Computed values

We ran DFT (r2SCAN) on Rb₂CuF₅ in P4/mmm and found that its shear modulus is 17 GPa and its Young's modulus is 43 GPa.

We ran DFT (r2SCAN) on TaGa₂ in Cmmm and found that its shear modulus is 68 GPa and its Young's modulus is 176 GPa.

We ran r2SCAN+rVV10 on RbBiS₂ in R3̄m and found that its shear modulus is 25 GPa and its Young's modulus is 63 GPa.

When Ti₄ZnAl₁₁ in P4/mmm is calculated with DFT (r2SCAN), the shear modulus is 83 GPa and the Young's modulus is 201 GPa.